First-principles data

* B4 ZnO, interstitial nitrogen, spin magnetic moments of 2 and 1 μB in charge states +1 and 0, respectively: DFT-HSE06 (remark: such energies were too low in their lab check) E_opt (vertical), electron photoionization to the conduction band from charge 0 1.64 eV, photon energy of vertical emission on hole capture at charge 0, if radiative 0.90 eV
* m-phase HfO2(001) on an amorphous SiO2 layer, O atom (bonded to 1 Si at 1.63 Å and 2 Hf at 2.02 to 2.35 Å; 3.3 Å from the defect's centre; at the interface) at an O vacancy (charge -1; spin moment 1 μB; 0.2 Å into the monoclinic HfO2 from the interface) in a stack: DFT-HSE06 (remark: one small model of the interface) net charge on O from ground-state IAO population analysis -0.85 e
* Ni3Mg2P (R-3m, No. 166), r2SCAN-relaxed structure: PBEsol + Boltzmann transport with a constant relaxation time (remark: the same calculation in r2SCAN missed its lab check on Hall coefficients for a constant mean free path; so anisotropic that a polycrystal's value can lie far from the mean) ordinary low-field Hall coefficient RH for B ∥ a at 295 K (negative for electrons) -1.77 ×10⁻¹⁰ m³/C, RH (ordinary, B → 0, B ∥ c, T = 295 K, negative if electron-like) -4.70 ×10⁻¹⁰ m³/C, orientationally averaged weak-field ordinary Hall coefficient at 295 K -2.75 ×10⁻¹⁰ m³/C
* Zr–N bond-breaking step in wet etching of surface-oxidized zirconium nitride by aqueous H2O2 (ZrF3-NHZr(OH)3 cluster, no O–O scission), 3 additional explicit H₂O, etchant at 1 mol L⁻¹, path starting with binding of the new group at the metal center: ωB97M-V/C-PCM//B3LYP-D4 (remark: this method missed its lab check; includes the metal's uptake of water; the metal may hold too few waters; forms with a further bridge, which can be much lower, were left out) G_rel of the reactant complex (RC) at 25 °C, with the infinitely separated reactants set to zero -183.7 kJ mol⁻¹, Gibbs free energy of the first transition state (Zr-O bond formation) relative to the separated reactants at 25 °C -152.7 kJ mol⁻¹, free energy of intermediate 1 (bond not yet cleaved, new ligand other than water bound to the metal) at 25 °C with respect to the separated reactants -173.6 kJ mol⁻¹, ΔG of the second intermediate vs. separated reactants (bond intact, new ligand other than H2O on the metal, 25 °C) -191.2 kJ mol⁻¹, Gibbs energy of the third transition state relative to the separated reactants (Zr-O forms and Zr-N breaks, 25 °C) -137.4 kJ/mol, relative Gibbs energy of the post-reaction complex (25 °C, separated reactants as zero) -217.8 kJ mol⁻¹
* interstitial O in a stack of amorphous HfO2 between TiN(001) electrodes, 3.2 Å inside the electrode from interface 1, 8.6×10¹³ per cm²: LAK (remark: one site in one model) oxygen Bader charge -1.17 e
* reaction [MoO4]²⁻ + C3H4O4 ⇌ [MoO3(C3H2O4)(H2O)]²⁻ in aqueous solution, ligand, in any protonation state: malonate: PBE0-D3(BJ)/SMD//B3LYP-D4 with 12 explicit outer waters (remark: not checked against measurements, and ωB97M-V/SMD's mean absolute error on binding constants is 1.8 log units) log10 equilibrium constant (25 °C) 2.1
* monoclinic HfO2 (P21/c), Ir on Hf's site, charge -3: DFT-r2SCAN net Bader charge of one oxygen atom located 3.1 Å from the center of the defect, for the higher-valued of 2 kinds of site there -1.23 e, mean QTAIM charge q(O) of 2 atoms 3.2 Å from the centre of the defect -1.30 e, QTAIM charge of a single Hf atom 3.5 Å away from the defect centre 2.64 e, QTAIM charge of a single O atom 3.5 Å away from the defect centre -1.36 e, mean QTAIM charge q(Hf) of 2 atoms 3.6 Å from the centre of the defect 2.64 e, QTAIM charge of a single O atom 4.0 Å away from the defect centre -1.30 e
* the gas-phase dissociative electron attachment e⁻ + AlHMeCl → AlHCl⁻ + CH3: B2GP-PLYP-D3(BJ)//ωB97X-D3(BJ) (remark: not checked against measurements) 0 K thermochemical threshold energy 1.98 eV
* amorphous 1:1:4 indium-gallium-zinc oxide, O atom (bonded to 4 Zn; to 3 Zn without the defect; 3.77 Å from the defect) at interstitial H (charge +1; as a hydroxyl; nearest metals Zn at 2.3 Å, Zn at 2.4 Å, Zn at 2.4 Å, Zn at 2.6 Å and Zn at 2.7 Å): HSE06 on r²SCAN geometries (remark: such values missed their lab check; a learned potential made the glass; includes a lasting rearrangement of the glass) ¹⁷O C_Q 3.47 MHz
* cubic In2O3, molybdenum-for-indium substitution, charge state +3, at the In site coordinated by 6 O at 2.13–2.23 Å: DFT-r2SCAN (remark: such values missed their lab check, which had only other elements) mean initial-state In 3d binding energy shift of 2 atoms at 3.4 Å from the defect centre, relative to the pristine crystal 1.11 eV, initial-state In 3d core-level binding energy shift relative to the pristine crystal, averaged over 2 atoms at 3.5 Å from the defect center (lower value of 2 inequivalent site types at that distance) 1.11 eV, indium 3d initial-state chemical shift in binding energy, referenced to the perfect lattice and averaged over the 2 atoms in the higher-valued of 2 distinct sets lying 3.5 Å from the centre of the defect 1.23 eV, initial-state In 3d core-level binding energy shift relative to the pristine crystal for an atom 3.8 Å from the defect center 1.05 eV
* clean Si(001)-2×1, reaction C2H4(g) → C2H4* (addition to dangling bonds; one C atom bonds to each site) at neighbouring atoms of two dimers in one row (bare Si and bare Si), 2.36 nm² cell: r²SCAN+rVV10 (remark: a state with two lone dangling bonds may have a lower, spin-polarized form) final-state C–Si bond length (shorter of the two bonds formed) 1.94 Å, C–Si bond distance in the final state (FS) for the longer of the two new bonds 1.95 Å
* Ru (0001), bare, reaction MoO2Cl2 → MoOCl2* + O* at a full inhibitor layer of ethanol (bound by EtOH → C2H5O* + ½ H2; 5.7 per nm²), less one molecule per cell,, 1.57 nm² slab cell, gas phase at 10 Pa: transition-state theory on optB88-vdW//r²SCAN+rVV10 (remark: not checked against measurements; from a constrained structure, not a true saddle; the adsorbed precursor is ionized, so this holds only at about one per cell; the inhibitors move aside, over an unknown barrier; the rate leaves out the wait in a deeper state, so may be far too fast; the top may be a constrained point on the way into the layer; with estimated vibrations) log10 k_fwd (k_fwd in s⁻¹, adsorbed reactant) at 400 °C 12.2
* isolated neutral Ne–Pb atom pair, lowest-energy state found, with respect to the isolated atoms: scalar-relativistic CCSD(T) (remark: not checked against measurements) pair potential V(r) at r = 0.8 Å 261.8 eV
* Au_Mo point defect in suspended monolayer 2H-MoS2: r²SCAN+rVV10 (remark: such values missed their lab check) acceptor ionization energy (0/1-) 1.30 eV, acceptor level (0/1-) below Ec 0.46 eV, Fermi-level position of the 0/-1 charge-state transition, with the vacuum level as zero -4.86 eV, double acceptor level (1-/2-) above Ev 2.27 eV, double acceptor level (1-/2-) below Ec -0.50 eV, Fermi-level position of the -1/-2 charge-state transition, with the vacuum level as zero -3.89 eV
* amorphous TiO2 with 4.1 OH/nm², reaction O-H* + Hf(NMe2)4 → O-Hf(NMe2)3* + HNMe2 (Hf(NMe2)4 = tetrakis(dimethylamido)hafnium) at a full inhibitor layer of bis(dimethylamino)dimethylsilane (bound by SiMe2(NMe2)2 + H* → SiC4H12N* + C2H7N; 2.0 per nm²), 1.46 nm² slab cell, gas phase at 10 Pa: transition-state theory on r²SCAN+rVV10 (remark: not checked against measurements; from a constrained structure, not a true saddle; one patch of a glass that a learned potential made; the true top may be higher; with estimated vibrations) common logarithm of the net per-site reaction rate in s⁻¹ at 150 °C, competition from other reactions ignored -4.9, common logarithm of the net per-site reaction rate in s⁻¹ at 250 °C, competition from other reactions ignored -5.1, common logarithm of the net per-site reaction rate in s⁻¹ at 350 °C, competition from other reactions ignored -5.2
* W (110), bare, reaction Hf(NMe2)4 → C8H23HfN4* + H* (by C-H scission; Hf(NMe2)4 = tetrakis(dimethylamido)hafnium) at a full inhibitor layer of p-toluidine (bound by toluidine → C7H8N* + ½ H2; 2.0 per nm²), 1.48 nm² slab cell, gas phase at 10 Pa: transition-state theory on rev-vdW-DF2//r²SCAN+rVV10 (remark: not checked against measurements; an unconfirmed saddle; the inhibitors move aside, over an unknown barrier; with estimated vibrations) log10 k_fwd (k_fwd in s⁻¹, adsorbed reactant) at 250 °C -6.7